r2SCAN+rVV10 gives Hf_Cr in Ta₂CrC₃ (space group P3̄m1) (1/8 substitution) a density of states within about 0.4 eV of the Fermi level of 0.264 states/eV per atom, a spin polarisation near the Fermi level of 4.06 %, a net spin moment of the cell of 16.86 μB and a largest spin moment on one atom of 2.392 μB.
PBEsol gives MgCuSb (space group P6₃mc) a lowest optical phonon at the zone centre (negative if imaginary) of 72.28 cm⁻¹.
HSE06 gives O_N (6-fold site) in Ca₃Ta₃WN₈ (space group R3̄m) (1/16 substitution) a density of states within about 0.4 eV of the Fermi level of 0.312 states/eV per atom.
WC predicts that Ta substituting for Sr (site 1 of 2) in Sr3Fe2CoO9 (space group P-3m1) (1 in 9) (remark: doubtful: it includes the strain energy of another functional's geometry) has a substitution energy of 1.6 eV.
optPBE-vdW gives Y₄ZrSi₃ (space group P3̄1m) a density of states within about 0.4 eV of the Fermi level of 0.771 states/eV per atom.
EV93 gives Nb5Te4 (space group I4/m) a density of states within about 0.4 eV of the Fermi level of 0.633 states/eV per atom.
HSE06 gives neutral Hᵢ in CaLa₂Bi₉ (space group P4/mmm) (24 atoms per supercell, pure elements as reference) (remark: doubtful: it includes the strain energy of another functional's geometry) a defect formation energy of 1.0 eV.
rVV10 gives vanadium incorporated on the manganese sublattice in MnI₄ (space group P1̄) (1/6 substitution) (remark: doubtful: the moment doesn't fit the electron count, so bands are partly filled on this k-mesh) a net spin moment of the cell of 16.25 μB and a largest spin moment on one atom of 3.191 μB.
CAM-B3LYP gives half-Heusler VRuSb a theoretical widest gap near the Fermi level of 3.617 eV and a theoretical gap between filled and empty levels of 3.617 eV.
WC predicts that a neutral In vacancy (site 4 of 5) in ScIn5N6 (space group P3m1) (36-atom cell) has a net spin moment of the cell of 3 μB and a largest spin moment on one atom of 0.779 μB.
LDA gives Ag₂SnSe₃(010) surface (space group Fdd2) (6.4 Å thick) (remark: doubtful) a work function of 5.3 eV.
r²SCAN predicts that the (110) surface of RuO2 (space group P42/mnm) (9.5 Å film) has a work function of 5.4 eV. Experimentally, RuO2 (P42/mnm) has a work function of 4.95 eV (uniformly oxidised above 600 C).
r²SCAN predicts that Ti4Zr2C5 (space group C2/m) has a density of states within about 0.4 eV of the Fermi level of 0.466 states/eV per atom.
r²SCAN predicts that Zr₅MoRh₄ (space group P4/mmm) has a density of states within about 0.2 eV of the Fermi level of 0.772 states/eV per atom.
PBEsol predicts that La₃GaO (space group P4/mmm) has an energy of formation of -1.4 eV/atom.
PBEsol gives TiV₅Pt₂ (space group P4̄m2) an energy of formation of -0.5 eV/atom.